{"compound": "a 3-atom Fe cluster on monolayer WS2", "system": "lowest flat-lying form", "method": "r²SCAN+rVV10", "remark": "the flat form isn't level", "smallest Fe-Fe separation within the cluster [Å]": 2.32, "d_min to surface S [Å]": 2.11, "Σq_Bader over the cluster atoms [e]": 1.23, "cluster-projected net spin moment, Hirshfeld scheme [μ_B]": 8.3, "cluster–support adhesion energy, E_adh (gas-phase cluster fixed in the adsorbed geometry as reference, positive for binding) [eV]": 2.63}
{"compound": "a 2-atom Fe cluster on bare InP(110)", "system": "lowest form found, including any reaction with the surface", "method": "r²SCAN+rVV10", "remark": "an atom lies within the surface; the lowest form lies wholly beneath the top layer; it reacts with the surface, and a lower structure may well be missing", "smallest Fe-Fe separation within the cluster [Å]": 2.47, "d_min to surface P [Å]": 2.35, "Σq_Bader over the cluster atoms [e]": 0.98, "cluster-projected net spin moment, Hirshfeld scheme [μ_B]": 5.5, "cluster–support adhesion energy, E_adh (gas-phase cluster fixed in the adsorbed geometry as reference, positive for binding) [eV]": 5.84}
{"compound": "4-atom iron cluster on the (111) surface of copper", "system": "energetically preferred 3D or upright adsorption geometry", "method": "r²SCAN+rVV10", "smallest Fe-Fe separation within the cluster [Å]": 2.33, "d_min to surface Cu [Å]": 2.47, "Σq_Bader over the cluster atoms [e]": 0.74, "cluster-projected net spin moment, Hirshfeld scheme [μ_B]": 13.0, "cluster–support adhesion energy, E_adh (gas-phase cluster fixed in the adsorbed geometry as reference, positive for binding) [eV]": 6.30}